Calculated properties

| compound | symmetry | method | remark | energy of mixing from MnPtSn and MnIrSn in the F-43m structure [meV/atom] |
|---|---|---|---|---|
| Mn2IrPtSn2 | P-4m2 | r2SCAN | doubtful | 3.548 |